DFT results

Al3Ga3InYN8 (#6) by PBEsol => energy relative to the composition-weighted average of In2Ga3Al3N8 and Y2Ga3Al3N8 in their Pm forms 1.208 meV per atom